First-principles data

ordered K<sub>0.5</sub>Rb<sub>1.5</sub>GeI<sub>4</sub> in No. 38; PBEsol+D3 (remark: doubtful: it includes the strain energy of another functional's geometry); Rb<sub>2</sub>GeI<sub>4</sub>–K<sub>2</sub>GeI<sub>4</sub> mixing energy (I4/mmm endmembers as reference) 1.064 meV/atom